Crystal; Symmetry; Case; Theory; Remark; Result
c-BN; -; (S_N–S_N) defect complex, charge 0, atom: S with 4 B at 1.77 to 2.23 Å, part of the defect; PBEsol ΔSCF on r²SCAN geometries; such values missed their lab check, which had only other elements; S 2p core-level binding energy shift relative to substitutional S on the N site in charge state +1 -2.00 eV
4H-SiC; P63mc; O on C's site next to S on C's site, 4H polytype, charge 0, on the C site with 4 Si at 1.89 Å and the C site with 4 Si at 1.88 to 1.90 Å, atom: S with 4 Si at 2.12 to 2.58 Å and 1 O at 2.44 Å, part of the defect; r²SCAN ΔSCF; such values missed their lab check, which had only other elements; "S 2p core-level binding energy shift relative to substitutional S on the C site in charge state +2 -1.63 eV; initial-state term of ΔEB(S 2p) (reference: S on the C site, defect charge +2) -1.68 eV; S 2p XPS shift due to final-state effects (referenced to sulfur substituting for carbon in the +2 charge state) 0.05 eV"
tungstenite (S2W); P63/mmc; (Nb_W–H_i) defect complex, 2H polytype, at the measured lattice, charge 0, atom: S with 2 W at 2.41 Å and 1 Nb at 2.43 Å, 2.4 Å from the defect; PBEsol ΔSCF on r²SCAN geometries; such values missed their lab check, which had only other elements; S 2p XPS chemical shift relative to the defect-free host -0.27 eV
Si-I; -; (Pt_Si–S_Si) defect complex, charge -2, atom: S with 2 Si at 2.10 to 2.11 Å, part of the defect; HSE06 ΔSCF on r²SCAN geometries; "such values missed their lab check, which had only other elements; one k-point can split like atoms by about 0.3 eV; less sure, as charge may have moved towards the hole"; S 2p core-level binding energy shift relative to substitutional S on the Si site in charge state 0 -1.84 eV